formula; symmetry; case; method; remark; mean outward displacement of first-shell atoms from the defect site [Å]; maximum displacement of a host atom from its unrelaxed position [Å]
trigonal WMo₅N₃; P3m1, #156; neutral Mo-on-W antisite defect (Mo(W)), 36-atom simulation cell; r2SCAN; -; 0.014; 0.015
orthorhombic CaMg₄Rh; Pmma, #51; neutral Ca-on-Rh antisite defect (Ca(Rh)), 48-atom simulation cell; r2SCAN; -; 0.296; 0.609
tetragonal CaScPt₂Al; I4̄m2, #119; neutral Ca-on-Sc antisite defect (Ca(Sc)), 45-atom simulation cell; r2SCAN; -; 0.076; 0.122
orthorhombic AlSi₂O₆; C222, #21; neutral Al vacancy (V(Al)), 36-atom simulation cell; r2SCAN; -; -0.119; 0.147
Rh3CoNi3Al7; P1; neutral Ni-on-Al antisite (site 4 of 7), 28-atom cell; r2SCAN; -; -0.013; 0.066
monoclinic MgCrP₂O₇; C2, #5; neutral O vacancy (V(O)) (site 4 of 4), 33-atom simulation cell; HSE06; -; 0.121; 1.162
rhombohedral Hf₂Ti₂VN₅; R3̄m, #166; neutral N vacancy (Vac(N)) (next to 3 Ti and 3 V), 40-atom simulation cell; r2SCAN; -; 0.079; 0.099
trigonal ZrPdTe₄; P3̄m1, #164; neutral Te-on-Zr antisite defect (Te(Zr)), 24-atom simulation cell; r2SCAN+rVV10; -; 0.074; 0.076
orthorhombic Ba₄Ag₃Cu; Pmm2, #25; neutral Ba vacancy (V(Ba)) (next to 3 Ag and 4 Cu), 32-atom simulation cell; r2SCAN; -; 0.064; 0.231
MoRu7Co2; Cm; neutral Co vacancy (site 1 of 2), 30-atom cell; r2SCAN; -; 0.007; 0.054
Ag5In3; P3m1; neutral Ag vacancy (site 1 of 5), 32-atom cell; r2SCAN; -; -0.040; 0.089
monoclinic In₃Au₄Sb₃Bi₂; Cm, #8; neutral Sb-on-In antisite defect (Sb(In)) (site 1 of 3), 36-atom simulation cell; PBEsol; -; 0.023; 0.060
trigonal ordered Hg₀.₂₅Zn₀.₇₅S₀.₅Se₀.₅; P3m1, #156; neutral Hg-on-Se antisite defect (Hg(Se)) (site 3 of 4), 48-atom simulation cell; HSE06; -; 0.148; 1.578
orthorhombic SrZrCu₁₀; Pmmm, #47; neutral Cu vacancy (V(Cu)) (site 4 of 5), 24-atom simulation cell; r2SCAN; -; -0.013; 0.145
rhombohedral Ga₃PSb₂; R3, #146; neutral Sb vacancy (V(Sb)) (site 2 of 2), 24-atom simulation cell; r2SCAN; -; -0.780; 2.565
Ti2WIn; P4/mmm; neutral In vacancy, 32-atom cell; r2SCAN; -; -0.041; 0.095
tetragonal VPd₁₄Ga; P4/mmm, #123; neutral Pd vacancy (Vac(Pd)) (site 1 of 5), 32-atom simulation cell; r2SCAN; -; -0.029; 0.040
HgZnSSe; R3m; neutral Zn vacancy, 28-atom cell; r2SCAN; -; 0.041; 0.255
tetragonal Y₂Pt₄Al₃Ge; P4̄m2, #115; neutral Al vacancy (V(Al)) (4-fold site), 30-atom simulation cell; r2SCAN; -; -0.056; 0.104
cubic Cu₇Si; Fm3̄m, #225; neutral Cu vacancy (V(Cu)) (next to 12 Cu), 32-atom simulation cell; r2SCAN; -; -0.022; 0.022
cubic La₆Al₂O; Fm3̄m, #225; neutral Al vacancy (V(Al)), 36-atom simulation cell; r2SCAN; -; 0.102; 0.104
orthorhombic InGa₂P₃; Pmn2₁, #31; neutral Ga-on-P antisite defect (Ga(P)) (next to 1 Ga and 3 In), 24-atom simulation cell; r2SCAN; -; 0.053; 0.102
trigonal Sn₃PtS₄Se₄; P3m1, #156; neutral Pt vacancy (V(Pt)), 48-atom simulation cell; rVV10; -; 0.137; 0.454
tetragonal SrHfIr₂Al; I4̄m2, #119; neutral Sr vacancy (V(Sr)), 25-atom simulation cell; r2SCAN; -; -0.007; 0.102
tetragonal Hf₂FeIr₂CoGa₂; P4̄m2, #115; neutral Co vacancy (V(Co)), 32-atom simulation cell; r2SCAN; doubtful: the run may have ended in a false, metastable or unconverged electronic or spin state; -0.066; 0.126
cubic CrCu₇; Fm3̄m, #225; neutral Cr vacancy (V(Cr)), 32-atom simulation cell; r2SCAN; -; -0.057; 0.057
NiAuZn6; P4/mmm; neutral Au vacancy, 32-atom cell; r2SCAN; -; -0.063; 0.081
orthorhombic ordered AlP₀.₄Sb₀.₆; Imm2, #44; neutral Sb vacancy (V(Sb)) (site 2 of 2), 30-atom simulation cell; r2SCAN; -; -0.366; 0.686
orthorhombic Ba₂MgP₂; Cmc2₁, #36; neutral P vacancy (V(P)) (8-fold site), 30-atom simulation cell; r2SCAN; -; 0.214; 0.267
rhombohedral Y₆VO₁₂; R3̄, #148; neutral O vacancy (Vac(O)) (next to 4 Y), 38-atom simulation cell; PBEsol; -; 0.180; 0.281
Fe4Rh4Ni5; P-1; neutral Fe vacancy, 26-atom cell; PBEsol; -; -0.020; 0.069
rhombohedral Ca₄Ag₃Ge; R3̄m, #166; neutral Ag-on-Ge antisite defect (Ag(Ge)), 32-atom simulation cell; r2SCAN; -; 0.044; 0.077